Relaxed structures from a DFT study of Ni at the Σ9 (114)[1-10] symmetric tilt grain boundary in fcc Cu

They can include metastable forms and reference structures, such as a clean host or a free molecule. Learned potentials proposed many of the starting structures, and made any amorphous part.

A periodic cell (Cu215Ni), relaxed in r2SCAN with the first 32 atoms held:
216
Lattice="10.1135 0 0 5.0567 10.727 0 0 0 22.9923" pbc="T T T"
Cu 5.689 7.987 0.037
Cu 8.217 7.987 0.037
Cu 10.745 7.987 0.037
Cu 13.273 7.987 0.037
Cu 3.16 4.641 0.603
Cu 5.689 4.641 0.603
Cu 8.217 4.641 0.603
Cu 10.745 4.641 0.603
Cu 0.632 0.581 1.017
Cu 3.16 0.581 1.017
Cu 5.689 0.581 1.017
Cu 8.217 0.581 1.017
Cu 4.425 6.601 1.585
Cu 6.953 6.601 1.585
Cu 9.481 6.601 1.585
Cu 12.009 6.601 1.585
Cu 0.632 1.237 21.408
Cu 3.16 1.237 21.408
Cu 5.689 1.237 21.408
Cu 8.217 1.237 21.408
Cu 4.425 5.945 21.976
Cu 6.953 5.945 21.976
Cu 9.481 5.945 21.976
Cu 12.009 5.945 21.976
Cu 6.953 10.004 22.389
Cu 9.481 10.004 22.389
Cu 12.009 10.004 22.389
Cu 14.538 10.004 22.389
Cu 1.896 2.623 22.955
Cu 4.425 2.623 22.955
Cu 6.953 2.623 22.955
Cu 9.481 2.623 22.955
Cu 4.425 9.209 2.015
Cu 6.953 9.209 2.015
Cu 9.481 9.209 2.014
Cu 12.01 9.209 2.015
Cu 3.162 2.746 2.147
Cu 5.69 2.745 2.146
Cu 8.219 2.746 2.147
Cu 10.747 2.745 2.146
Cu 3.162 5.034 3.028
Cu 5.691 5.034 3.028
Cu 8.219 5.033 3.028
Cu 10.747 5.034 3.028
Cu 1.897 0.832 3.16
Cu 4.426 0.833 3.16
Cu 6.954 0.833 3.16
Cu 9.482 0.832 3.16
Cu 5.689 7.464 3.579
Cu 8.217 7.464 3.58
Cu 10.745 7.464 3.579
Cu 13.273 7.464 3.58
Cu 1.898 3.259 4.225
Cu 4.427 3.26 4.225
Cu 6.954 3.26 4.226
Cu 9.484 3.259 4.225
Cu 5.691 9.757 4.308
Cu 8.22 9.757 4.308
Cu 10.748 9.758 4.308
Cu 13.276 9.757 4.308
Cu 4.428 5.73 5.047
Cu 6.957 5.73 5.047
Cu 9.485 5.731 5.047
Cu 12.013 5.731 5.048
Cu 3.164 1.404 5.249
Cu 5.692 1.405 5.249
Cu 8.221 1.405 5.249
Cu 10.749 1.405 5.248
Cu 4.428 8.041 5.751
Cu 6.957 8.041 5.751
Cu 9.486 8.041 5.752
Cu 12.013 8.041 5.752
Cu 3.165 3.95 6.25
Cu 8.222 3.95 6.25
Cu 5.693 3.951 6.252
Cu 10.75 3.951 6.25
Cu 6.958 10.352 6.454
Cu 9.486 10.352 6.454
Cu 12.015 10.352 6.454
Cu 14.543 10.352 6.454
Cu 3.165 6.327 7.196
Cu 5.694 6.326 7.193
Cu 8.224 6.327 7.195
Cu 10.751 6.326 7.196
Cu 1.903 2.095 7.273
Cu 4.431 2.095 7.274
Cu 6.959 2.095 7.274
Cu 9.488 2.095 7.273
Cu 5.697 8.619 7.923
Cu 8.227 8.62 7.923
Cu 10.754 8.619 7.922
Cu 13.281 8.62 7.923
Cu 4.431 4.524 8.339
Cu 6.96 4.524 8.339
Cu 9.487 4.525 8.338
Cu 12.018 4.525 8.338
Cu 0.639 0.322 8.474
Cu 3.169 0.321 8.474
Cu 5.696 0.321 8.473
Cu 8.223 0.322 8.474
Cu 3.166 2.611 9.351
Cu 5.695 2.611 9.352
Cu 8.223 2.611 9.351
Cu 10.751 2.613 9.35
Cu 4.43 6.876 9.485
Cu 6.963 6.875 9.485
Cu 9.495 6.884 9.5
Cu 12.011 6.884 9.5
Cu 6.964 9.482 9.916
Cu 9.497 9.479 9.92
Cu 12.012 9.48 9.92
Cu 14.544 9.482 9.917
Cu 3.168 4.777 10.481
Cu 5.697 4.779 10.48
Cu 8.226 4.777 10.481
Cu 10.754 4.776 10.478
Cu 0.638 0.715 10.895
Cu 3.168 0.715 10.896
Cu 5.695 0.716 10.896
Cu 8.222 0.716 10.896
Cu 1.903 2.732 11.532
Cu 4.431 2.734 11.533
Cu 6.959 2.734 11.533
Cu 9.488 2.732 11.532
Cu 5.696 8.098 11.462
Cu 8.237 8.098 11.462
Ni 10.753 8.106 11.467
Cu 13.269 8.1 11.463
Cu 4.429 6.084 12.096
Cu 6.964 6.084 12.096
Cu 9.5 6.089 12.09
Cu 12.008 6.09 12.09
Cu 6.958 10.138 12.513
Cu 9.491 10.126 12.505
Cu 12.009 10.127 12.505
Cu 14.541 10.139 12.513
Cu 3.166 4.125 13.075
Cu 5.696 4.124 13.076
Cu 8.226 4.125 13.075
Cu 10.753 4.122 13.075
Cu 3.167 1.505 13.506
Cu 5.693 1.509 13.505
Cu 8.219 1.506 13.507
Cu 10.75 1.51 13.508
Cu 4.43 7.976 13.64
Cu 6.962 7.975 13.64
Cu 9.495 7.973 13.635
Cu 12.01 7.973 13.635
Cu 4.433 5.688 14.521
Cu 6.96 5.687 14.521
Cu 9.489 5.688 14.518
Cu 12.017 5.688 14.518
Cu 5.693 9.887 14.654
Cu 8.223 9.886 14.653
Cu 10.75 9.887 14.651
Cu 13.276 9.886 14.652
Cu 1.903 3.256 15.067
Cu 4.431 3.255 15.068
Cu 6.959 3.254 15.068
Cu 9.488 3.255 15.067
Cu 5.695 7.462 15.717
Cu 8.225 7.462 15.717
Cu 10.752 7.463 15.718
Cu 13.278 7.462 15.717
Cu 1.899 0.962 15.8
Cu 4.428 0.961 15.799
Cu 6.955 0.96 15.799
Cu 9.484 0.962 15.8
Cu 3.166 4.989 16.537
Cu 5.695 4.988 16.537
Cu 8.223 4.989 16.537
Cu 10.752 4.99 16.535
Cu 4.427 9.316 16.742
Cu 6.956 9.316 16.742
Cu 9.485 9.316 16.743
Cu 12.012 9.316 16.743
Cu 3.164 2.678 17.239
Cu 5.692 2.678 17.242
Cu 8.22 2.678 17.24
Cu 10.748 2.679 17.241
Cu 4.428 6.768 17.742
Cu 6.956 6.768 17.742
Cu 9.485 6.768 17.742
Cu 12.013 6.768 17.742
Cu 0.632 0.368 17.946
Cu 3.16 0.369 17.947
Cu 5.689 0.369 17.948
Cu 8.217 0.368 17.947
Cu 4.427 4.395 18.683
Cu 6.956 4.396 18.683
Cu 9.484 4.395 18.682
Cu 12.013 4.395 18.682
Cu 5.689 8.622 18.766
Cu 8.217 8.622 18.767
Cu 10.746 8.623 18.767
Cu 13.274 8.622 18.767
Cu 1.896 2.102 19.414
Cu 4.423 2.103 19.414
Cu 6.953 2.103 19.414
Cu 9.481 2.102 19.414
Cu 3.161 6.196 19.832
Cu 5.69 6.195 19.833
Cu 8.218 6.196 19.832
Cu 10.746 6.195 19.832
Cu 6.952 10.397 19.964
Cu 9.48 10.397 19.965
Cu 12.009 10.397 19.965
Cu 14.537 10.397 19.965
Cu 4.424 8.109 20.846
Cu 6.952 8.109 20.845
Cu 9.481 8.109 20.846
Cu 12.009 8.109 20.846
Cu 3.161 3.847 20.978
Cu 5.69 3.847 20.978
Cu 8.218 3.847 20.978
Cu 10.746 3.847 20.978

A periodic cell (Cu215Ni), relaxed in r2SCAN with the first 32 atoms held:
216
Lattice="10.1135 0 0 5.0567 10.727 0 0 0 22.9923" pbc="T T T"
Cu 5.689 7.987 0.037
Cu 8.217 7.987 0.037
Cu 10.745 7.987 0.037
Cu 13.273 7.987 0.037
Cu 3.16 4.641 0.603
Cu 5.689 4.641 0.603
Cu 8.217 4.641 0.603
Cu 10.745 4.641 0.603
Cu 0.632 0.581 1.017
Cu 3.16 0.581 1.017
Cu 5.689 0.581 1.017
Cu 8.217 0.581 1.017
Cu 4.425 6.601 1.585
Cu 6.953 6.601 1.585
Cu 9.481 6.601 1.585
Cu 12.009 6.601 1.585
Cu 0.632 1.237 21.408
Cu 3.16 1.237 21.408
Cu 5.689 1.237 21.408
Cu 8.217 1.237 21.408
Cu 4.425 5.945 21.976
Cu 6.953 5.945 21.976
Cu 9.481 5.945 21.976
Cu 12.009 5.945 21.976
Cu 6.953 10.004 22.389
Cu 9.481 10.004 22.389
Cu 12.009 10.004 22.389
Cu 14.538 10.004 22.389
Cu 1.896 2.623 22.955
Cu 4.425 2.623 22.955
Cu 6.953 2.623 22.955
Cu 9.481 2.623 22.955
Cu 4.425 9.209 2.015
Cu 6.953 9.21 2.014
Cu 9.482 9.209 2.016
Cu 12.01 9.21 2.014
Cu 3.162 2.746 2.147
Cu 5.69 2.745 2.146
Cu 8.219 2.745 2.146
Cu 10.747 2.745 2.147
Cu 3.162 5.033 3.027
Cu 5.69 5.033 3.028
Cu 8.219 5.033 3.028
Cu 10.747 5.033 3.027
Cu 1.897 0.833 3.16
Cu 4.426 0.832 3.16
Cu 6.954 0.833 3.161
Cu 9.483 0.832 3.16
Cu 5.689 7.464 3.579
Cu 8.217 7.464 3.579
Cu 10.745 7.464 3.579
Cu 13.274 7.464 3.579
Cu 1.898 3.261 4.226
Cu 4.425 3.261 4.227
Cu 6.955 3.26 4.225
Cu 9.485 3.26 4.227
Cu 5.691 9.757 4.308
Cu 8.22 9.757 4.308
Cu 10.748 9.757 4.308
Cu 13.276 9.757 4.308
Cu 4.427 5.732 5.046
Cu 6.957 5.732 5.047
Cu 9.486 5.732 5.047
Cu 12.013 5.732 5.044
Cu 3.163 1.405 5.249
Cu 5.692 1.405 5.248
Cu 8.221 1.405 5.248
Cu 10.75 1.405 5.249
Cu 4.427 8.041 5.752
Cu 6.957 8.043 5.751
Cu 9.487 8.041 5.752
Cu 12.014 8.04 5.75
Cu 5.692 3.952 6.249
Cu 8.223 3.952 6.249
Cu 3.16 3.956 6.253
Cu 10.754 3.955 6.253
Cu 6.958 10.356 6.455
Cu 9.485 10.354 6.453
Cu 12.014 10.351 6.453
Cu 14.543 10.354 6.453
Cu 3.158 6.318 7.197
Cu 5.692 6.328 7.193
Cu 8.225 6.327 7.193
Cu 10.759 6.318 7.197
Cu 1.902 2.111 7.275
Cu 4.43 2.099 7.27
Cu 6.959 2.097 7.27
Cu 9.487 2.098 7.27
Cu 5.697 8.623 7.92
Cu 8.225 8.623 7.921
Cu 10.753 8.617 7.92
Cu 13.282 8.617 7.92
Cu 4.419 4.524 8.332
Cu 6.959 4.524 8.332
Cu 9.5 4.523 8.332
Ni 12.016 4.512 8.324
Cu 0.639 0.33 8.471
Cu 3.166 0.33 8.471
Cu 5.695 0.325 8.47
Cu 8.223 0.324 8.47
Cu 3.159 2.623 9.346
Cu 5.692 2.615 9.345
Cu 8.225 2.614 9.345
Cu 10.758 2.622 9.346
Cu 4.433 6.879 9.477
Cu 6.96 6.877 9.478
Cu 9.487 6.878 9.478
Cu 12.017 6.855 9.465
Cu 6.961 9.488 9.914
Cu 9.489 9.486 9.913
Cu 12.017 9.483 9.912
Cu 14.546 9.487 9.913
Cu 3.159 4.787 10.457
Cu 5.694 4.782 10.469
Cu 8.227 4.781 10.469
Cu 10.762 4.786 10.458
Cu 0.635 0.722 10.893
Cu 3.168 0.723 10.893
Cu 5.694 0.722 10.893
Cu 8.223 0.722 10.893
Cu 1.902 2.739 11.53
Cu 4.429 2.743 11.524
Cu 6.959 2.742 11.524
Cu 9.488 2.743 11.524
Cu 5.695 8.092 11.456
Cu 8.225 8.091 11.455
Cu 10.753 8.092 11.454
Cu 13.28 8.092 11.453
Cu 4.43 6.073 12.094
Cu 6.961 6.075 12.094
Cu 9.491 6.073 12.094
Cu 12.017 6.075 12.093
Cu 6.957 10.137 12.505
Cu 9.486 10.136 12.508
Cu 12.013 10.138 12.506
Cu 14.541 10.136 12.508
Cu 3.167 4.119 13.079
Cu 5.695 4.118 13.077
Cu 8.224 4.118 13.078
Cu 10.752 4.119 13.079
Cu 3.165 1.511 13.503
Cu 5.693 1.51 13.504
Cu 8.221 1.51 13.504
Cu 10.749 1.51 13.503
Cu 4.431 7.971 13.637
Cu 6.96 7.972 13.636
Cu 9.488 7.971 13.637
Cu 12.016 7.973 13.636
Cu 4.432 5.686 14.521
Cu 6.96 5.685 14.519
Cu 9.488 5.686 14.521
Cu 12.017 5.686 14.52
Cu 5.693 9.887 14.649
Cu 8.221 9.887 14.649
Cu 10.75 9.886 14.65
Cu 13.278 9.886 14.651
Cu 1.903 3.254 15.07
Cu 4.431 3.254 15.072
Cu 6.959 3.253 15.07
Cu 9.487 3.254 15.072
Cu 5.695 7.461 15.716
Cu 8.223 7.461 15.716
Cu 10.751 7.461 15.717
Cu 13.28 7.461 15.717
Cu 1.899 0.96 15.799
Cu 4.427 0.96 15.798
Cu 6.955 0.96 15.8
Cu 9.484 0.96 15.798
Cu 3.166 4.989 16.538
Cu 5.695 4.988 16.538
Cu 8.223 4.989 16.538
Cu 10.751 4.989 16.538
Cu 4.427 9.315 16.741
Cu 6.955 9.315 16.74
Cu 9.484 9.315 16.741
Cu 12.012 9.315 16.742
Cu 3.163 2.677 17.242
Cu 5.692 2.677 17.242
Cu 8.219 2.678 17.242
Cu 10.748 2.678 17.242
Cu 4.428 6.768 17.742
Cu 6.956 6.768 17.741
Cu 9.484 6.768 17.742
Cu 12.013 6.768 17.742
Cu 0.632 0.367 17.946
Cu 3.16 0.367 17.946
Cu 5.688 0.367 17.947
Cu 8.217 0.367 17.946
Cu 4.427 4.395 18.684
Cu 6.956 4.395 18.685
Cu 9.484 4.395 18.684
Cu 12.012 4.395 18.684
Cu 5.689 8.622 18.766
Cu 8.217 8.622 18.766
Cu 10.745 8.622 18.767
Cu 13.274 8.622 18.767
Cu 1.896 2.102 19.414
Cu 4.424 2.102 19.414
Cu 6.952 2.102 19.415
Cu 9.481 2.102 19.414
Cu 3.161 6.196 19.832
Cu 5.69 6.196 19.832
Cu 8.217 6.196 19.832
Cu 10.746 6.195 19.832
Cu 6.951 10.397 19.965
Cu 9.48 10.397 19.965
Cu 12.008 10.397 19.965
Cu 14.537 10.397 19.964
Cu 4.424 8.109 20.846
Cu 6.952 8.109 20.846
Cu 9.48 8.109 20.846
Cu 12.009 8.109 20.846
Cu 3.161 3.847 20.978
Cu 5.69 3.847 20.978
Cu 8.219 3.847 20.978
Cu 10.746 3.847 20.978

A periodic cell (Cu215Ni), relaxed in r2SCAN with the first 32 atoms held:
216
Lattice="10.1135 0 0 5.0567 10.727 0 0 0 22.9923" pbc="T T T"
Cu 5.689 7.987 0.037
Cu 8.217 7.987 0.037
Cu 10.745 7.987 0.037
Cu 13.273 7.987 0.037
Cu 3.16 4.641 0.603
Cu 5.689 4.641 0.603
Cu 8.217 4.641 0.603
Cu 10.745 4.641 0.603
Cu 0.632 0.581 1.017
Cu 3.16 0.581 1.017
Cu 5.689 0.581 1.017
Cu 8.217 0.581 1.017
Cu 4.425 6.601 1.585
Cu 6.953 6.601 1.585
Cu 9.481 6.601 1.585
Cu 12.009 6.601 1.585
Cu 0.632 1.237 21.408
Cu 3.16 1.237 21.408
Cu 5.689 1.237 21.408
Cu 8.217 1.237 21.408
Cu 4.425 5.945 21.976
Cu 6.953 5.945 21.976
Cu 9.481 5.945 21.976
Cu 12.009 5.945 21.976
Cu 6.953 10.004 22.389
Cu 9.481 10.004 22.389
Cu 12.009 10.004 22.389
Cu 14.538 10.004 22.389
Cu 1.896 2.623 22.955
Cu 4.425 2.623 22.955
Cu 6.953 2.623 22.955
Cu 9.481 2.623 22.955
Cu 4.424 9.21 2.016
Cu 6.953 9.209 2.015
Cu 9.481 9.209 2.016
Cu 12.009 9.209 2.015
Cu 3.161 2.745 2.146
Cu 5.69 2.745 2.146
Cu 8.219 2.745 2.146
Cu 10.748 2.745 2.146
Cu 3.162 5.033 3.028
Cu 5.691 5.034 3.028
Cu 8.219 5.033 3.027
Cu 10.748 5.033 3.028
Cu 1.897 0.831 3.161
Cu 4.426 0.832 3.16
Cu 6.954 0.832 3.16
Cu 9.483 0.832 3.16
Cu 5.689 7.464 3.581
Cu 8.217 7.464 3.58
Cu 10.745 7.465 3.579
Cu 13.274 7.465 3.579
Cu 1.898 3.259 4.226
Cu 4.426 3.259 4.225
Cu 6.955 3.259 4.224
Cu 9.484 3.259 4.225
Cu 5.691 9.757 4.309
Cu 8.22 9.757 4.309
Cu 10.748 9.757 4.309
Cu 13.276 9.758 4.31
Cu 4.429 5.731 5.047
Cu 6.957 5.731 5.047
Cu 9.485 5.731 5.047
Cu 12.014 5.732 5.046
Cu 3.164 1.404 5.249
Cu 5.693 1.404 5.248
Cu 8.221 1.404 5.248
Cu 10.749 1.404 5.249
Cu 4.427 8.042 5.754
Cu 6.957 8.042 5.752
Cu 9.487 8.042 5.754
Cu 12.014 8.042 5.751
Cu 5.694 3.949 6.249
Cu 8.222 3.949 6.249
Cu 3.165 3.951 6.251
Cu 10.751 3.952 6.25
Cu 6.958 10.351 6.455
Cu 9.488 10.352 6.457
Cu 12.015 10.352 6.455
Cu 14.541 10.352 6.457
Cu 3.167 6.329 7.192
Cu 5.695 6.326 7.192
Cu 8.223 6.326 7.192
Cu 10.75 6.329 7.192
Cu 1.903 2.096 7.273
Cu 4.432 2.094 7.274
Cu 6.959 2.093 7.273
Cu 9.487 2.095 7.273
Cu 5.694 8.619 7.924
Cu 8.229 8.618 7.923
Cu 10.763 8.621 7.934
Cu 13.273 8.622 7.933
Cu 4.431 4.525 8.337
Cu 6.96 4.521 8.336
Cu 9.488 4.525 8.336
Cu 12.016 4.53 8.338
Cu 0.638 0.323 8.472
Cu 3.169 0.323 8.472
Cu 5.703 0.319 8.476
Cu 8.218 0.32 8.476
Cu 3.165 2.614 9.349
Cu 8.224 2.611 9.35
Cu 10.752 2.614 9.349
Cu 5.694 2.611 9.35
Cu 4.433 6.876 9.483
Cu 6.961 6.875 9.483
Cu 9.488 6.875 9.483
Cu 12.017 6.896 9.483
Cu 6.961 9.485 9.912
Cu 9.502 9.486 9.913
Ni 12.019 9.493 9.919
Cu 14.534 9.488 9.914
Cu 3.168 4.779 10.478
Cu 5.696 4.776 10.478
Cu 8.226 4.776 10.478
Cu 10.754 4.779 10.478
Cu 0.636 0.716 10.893
Cu 3.168 0.716 10.892
Cu 5.703 0.711 10.89
Cu 8.214 0.711 10.89
Cu 1.903 2.733 11.53
Cu 4.433 2.729 11.532
Cu 6.959 2.735 11.53
Cu 9.485 2.729 11.532
Cu 5.692 8.101 11.457
Cu 8.228 8.101 11.457
Cu 10.76 8.101 11.45
Cu 13.273 8.102 11.451
Cu 4.432 6.083 12.096
Cu 6.961 6.084 12.093
Cu 9.489 6.083 12.096
Cu 12.018 6.082 12.096
Cu 6.957 10.14 12.51
Cu 9.486 10.14 12.51
Cu 12.014 10.127 12.498
Cu 14.542 10.14 12.51
Cu 3.167 4.122 13.075
Cu 5.696 4.121 13.077
Cu 8.223 4.12 13.077
Cu 10.752 4.122 13.075
Cu 3.165 1.51 13.507
Cu 5.694 1.509 13.507
Cu 8.22 1.509 13.507
Cu 10.749 1.51 13.507
Cu 4.43 7.975 13.638
Cu 6.96 7.976 13.638
Cu 9.49 7.975 13.638
Cu 12.017 7.974 13.64
Cu 4.432 5.687 14.52
Cu 6.96 5.688 14.519
Cu 9.489 5.687 14.52
Cu 12.017 5.688 14.52
Cu 5.692 9.888 14.651
Cu 8.223 9.888 14.651
Cu 10.752 9.889 14.651
Cu 13.277 9.889 14.651
Cu 1.903 3.254 15.068
Cu 4.43 3.256 15.07
Cu 6.959 3.255 15.07
Cu 9.489 3.256 15.07
Cu 5.695 7.462 15.717
Cu 8.223 7.462 15.717
Cu 10.751 7.462 15.718
Cu 13.28 7.462 15.718
Cu 1.899 0.961 15.8
Cu 4.428 0.962 15.8
Cu 6.956 0.962 15.801
Cu 9.484 0.962 15.8
Cu 3.166 4.989 16.537
Cu 5.695 4.989 16.537
Cu 8.223 4.989 16.537
Cu 10.752 4.989 16.537
Cu 4.427 9.316 16.742
Cu 6.956 9.316 16.74
Cu 9.484 9.316 16.742
Cu 12.012 9.316 16.742
Cu 3.163 2.679 17.242
Cu 5.691 2.679 17.242
Cu 8.22 2.679 17.242
Cu 10.749 2.679 17.242
Cu 4.428 6.768 17.742
Cu 6.956 6.768 17.743
Cu 9.484 6.768 17.742
Cu 12.013 6.769 17.743
Cu 0.632 0.368 17.947
Cu 3.16 0.368 17.947
Cu 5.689 0.368 17.947
Cu 8.217 0.368 17.947
Cu 4.427 4.396 18.683
Cu 6.955 4.396 18.684
Cu 9.484 4.396 18.683
Cu 12.012 4.396 18.684
Cu 5.689 8.623 18.766
Cu 8.217 8.623 18.766
Cu 10.745 8.623 18.767
Cu 13.274 8.622 18.767
Cu 1.896 2.102 19.414
Cu 4.424 2.102 19.414
Cu 6.953 2.102 19.414
Cu 9.481 2.102 19.414
Cu 3.162 6.196 19.832
Cu 5.689 6.196 19.832
Cu 8.218 6.196 19.832
Cu 10.746 6.196 19.833
Cu 6.952 10.397 19.965
Cu 9.48 10.397 19.965
Cu 12.009 10.397 19.965
Cu 14.537 10.397 19.965
Cu 4.424 8.109 20.845
Cu 6.952 8.109 20.846
Cu 9.48 8.109 20.845
Cu 12.009 8.109 20.846
Cu 3.161 3.847 20.978
Cu 5.689 3.847 20.978
Cu 8.218 3.847 20.978
Cu 10.746 3.847 20.978

A periodic cell (Cu215Ni), relaxed in r2SCAN with the first 32 atoms held:
216
Lattice="10.1135 0 0 5.0567 10.727 0 0 0 22.9923" pbc="T T T"
Cu 5.689 7.987 0.037
Cu 8.217 7.987 0.037
Cu 10.745 7.987 0.037
Cu 13.273 7.987 0.037
Cu 3.16 4.641 0.603
Cu 5.689 4.641 0.603
Cu 8.217 4.641 0.603
Cu 10.745 4.641 0.603
Cu 0.632 0.581 1.017
Cu 3.16 0.581 1.017
Cu 5.689 0.581 1.017
Cu 8.217 0.581 1.017
Cu 4.425 6.601 1.585
Cu 6.953 6.601 1.585
Cu 9.481 6.601 1.585
Cu 12.009 6.601 1.585
Cu 0.632 1.237 21.408
Cu 3.16 1.237 21.408
Cu 5.689 1.237 21.408
Cu 8.217 1.237 21.408
Cu 4.425 5.945 21.976
Cu 6.953 5.945 21.976
Cu 9.481 5.945 21.976
Cu 12.009 5.945 21.976
Cu 6.953 10.004 22.389
Cu 9.481 10.004 22.389
Cu 12.009 10.004 22.389
Cu 14.538 10.004 22.389
Cu 1.896 2.623 22.955
Cu 4.425 2.623 22.955
Cu 6.953 2.623 22.955
Cu 9.481 2.623 22.955
Cu 4.425 9.209 2.015
Cu 6.953 9.21 2.015
Cu 9.481 9.209 2.016
Cu 12.011 9.209 2.016
Cu 3.163 2.745 2.145
Cu 5.69 2.744 2.147
Cu 8.218 2.745 2.146
Cu 10.747 2.745 2.145
Cu 3.163 5.033 3.027
Cu 5.69 5.032 3.029
Cu 8.218 5.033 3.028
Cu 10.747 5.032 3.026
Cu 1.897 0.832 3.16
Cu 4.425 0.831 3.161
Cu 6.955 0.831 3.162
Cu 9.483 0.832 3.16
Cu 5.689 7.464 3.579
Cu 8.217 7.465 3.579
Cu 10.745 7.463 3.579
Cu 13.274 7.464 3.579
Cu 1.898 3.258 4.223
Cu 4.426 3.258 4.226
Cu 6.955 3.258 4.226
Cu 9.483 3.258 4.223
Cu 5.692 9.758 4.309
Cu 8.218 9.758 4.313
Cu 10.748 9.756 4.308
Cu 13.279 9.758 4.312
Cu 4.428 5.73 5.047
Cu 6.957 5.73 5.048
Cu 9.485 5.727 5.046
Cu 12.013 5.727 5.046
Cu 10.749 1.404 5.248
Cu 3.163 1.404 5.251
Cu 5.693 1.402 5.25
Cu 8.223 1.403 5.251
Cu 4.428 8.042 5.75
Cu 6.957 8.043 5.75
Cu 9.485 8.039 5.75
Cu 12.014 8.039 5.749
Cu 10.75 3.944 6.25
Cu 3.163 3.946 6.25
Cu 5.693 3.949 6.25
Cu 8.224 3.946 6.25
Cu 12.017 10.35 6.454
Cu 6.949 10.355 6.463
Cu 9.484 10.35 6.454
Cu 14.551 10.354 6.463
Cu 3.165 6.324 7.191
Cu 5.694 6.329 7.193
Cu 8.223 6.325 7.191
Cu 10.751 6.323 7.19
Cu 1.897 2.086 7.277
Cu 4.429 2.094 7.274
Cu 6.96 2.094 7.273
Cu 9.493 2.085 7.277
Cu 5.696 8.63 7.915
Cu 8.225 8.619 7.919
Cu 10.753 8.618 7.919
Cu 13.282 8.617 7.92
Cu 4.431 4.525 8.336
Cu 6.96 4.525 8.336
Cu 9.489 4.52 8.337
Cu 12.015 4.521 8.336
Ni 0.638 0.325 8.471
Cu 3.154 0.324 8.469
Cu 5.695 0.323 8.468
Cu 8.236 0.323 8.468
Cu 3.167 2.611 9.348
Cu 5.694 2.612 9.349
Cu 8.223 2.611 9.348
Cu 10.751 2.6 9.345
Cu 4.432 6.878 9.482
Cu 6.96 6.878 9.482
Cu 9.488 6.876 9.482
Cu 12.017 6.876 9.482
Cu 6.953 9.491 9.904
Cu 9.486 9.488 9.908
Cu 12.019 9.487 9.908
Cu 14.553 9.491 9.903
Cu 3.168 4.775 10.478
Cu 5.697 4.777 10.477
Cu 8.225 4.775 10.478
Cu 10.754 4.773 10.475
Cu 0.637 0.715 10.879
Cu 3.165 0.716 10.89
Cu 5.694 0.716 10.891
Cu 8.223 0.715 10.889
Cu 1.9 2.731 11.529
Cu 4.43 2.732 11.531
Cu 6.959 2.732 11.531
Cu 9.489 2.731 11.529
Cu 5.696 8.103 11.458
Cu 8.222 8.104 11.455
Cu 10.752 8.103 11.457
Cu 13.282 8.103 11.456
Cu 4.432 6.084 12.093
Cu 6.961 6.085 12.093
Cu 9.49 6.084 12.093
Cu 12.017 6.083 12.093
Cu 6.955 10.145 12.51
Cu 9.485 10.142 12.512
Cu 12.014 10.142 12.511
Cu 14.544 10.145 12.51
Cu 3.166 4.122 13.074
Cu 5.695 4.122 13.074
Cu 8.225 4.122 13.074
Cu 10.752 4.121 13.076
Cu 3.164 1.512 13.506
Cu 5.693 1.513 13.509
Cu 8.222 1.512 13.506
Cu 10.75 1.511 13.506
Cu 4.431 7.979 13.639
Cu 6.959 7.979 13.639
Cu 9.488 7.977 13.639
Cu 12.016 7.977 13.639
Cu 4.431 5.689 14.517
Cu 6.96 5.689 14.517
Cu 9.488 5.689 14.518
Cu 12.016 5.688 14.518
Cu 5.693 9.89 14.653
Cu 8.221 9.89 14.653
Cu 10.75 9.889 14.654
Cu 13.278 9.89 14.653
Cu 1.903 3.257 15.07
Cu 4.43 3.257 15.069
Cu 6.96 3.257 15.068
Cu 9.487 3.257 15.07
Cu 5.694 7.462 15.717
Cu 8.223 7.463 15.717
Cu 10.751 7.462 15.719
Cu 13.279 7.463 15.717
Cu 1.899 0.964 15.802
Cu 4.427 0.964 15.8
Cu 6.956 0.964 15.8
Cu 9.484 0.964 15.802
Cu 3.166 4.991 16.537
Cu 5.694 4.99 16.535
Cu 8.222 4.991 16.537
Cu 10.751 4.991 16.537
Cu 4.427 9.317 16.742
Cu 6.955 9.317 16.742
Cu 9.484 9.317 16.742
Cu 12.012 9.317 16.742
Cu 3.163 2.68 17.243
Cu 5.691 2.68 17.241
Cu 8.219 2.68 17.243
Cu 10.748 2.68 17.242
Cu 4.428 6.769 17.742
Cu 6.956 6.769 17.742
Cu 9.484 6.769 17.743
Cu 12.013 6.769 17.743
Cu 0.632 0.369 17.948
Cu 3.161 0.369 17.948
Cu 5.689 0.369 17.946
Cu 8.217 0.369 17.947
Cu 4.427 4.397 18.683
Cu 6.955 4.396 18.683
Cu 9.483 4.397 18.684
Cu 12.012 4.397 18.684
Cu 5.689 8.623 18.767
Cu 8.217 8.623 18.767
Cu 10.745 8.623 18.767
Cu 13.274 8.623 18.767
Cu 1.896 2.103 19.414
Cu 4.425 2.103 19.415
Cu 6.952 2.103 19.414
Cu 9.481 2.103 19.414
Cu 3.161 6.196 19.833
Cu 5.689 6.197 19.832
Cu 8.217 6.196 19.832
Cu 10.746 6.197 19.833
Cu 6.952 10.397 19.965
Cu 9.481 10.398 19.965
Cu 12.008 10.398 19.965
Cu 14.537 10.397 19.965
Cu 4.423 8.109 20.846
Cu 6.952 8.109 20.846
Cu 9.48 8.109 20.846
Cu 12.009 8.109 20.846
Cu 3.162 3.847 20.978
Cu 5.69 3.847 20.978
Cu 8.218 3.847 20.978
Cu 10.747 3.847 20.978
